bare, unpassivated (-111) surface of the monoclinic polymorph of HfO2, surface Hf atom (bonded to 6 O, and to C of the adsorbate; 0.8 Å below the adsorbate-free surface's top heavy atom) beside intact adsorbed AlEt3, coverage 0.76 per nm² / PBEsol ΔSCF on r2SCAN+rVV10 geometries (remark: its lab check passed, but had no case like this; its calibration, in a metal, may not carry over; less sure for a transition metal in a compound) / BE(Hf 4f7/2) relative to E_vac of the surface prior to adsorption (single-line experimental calibration) 21.26 eV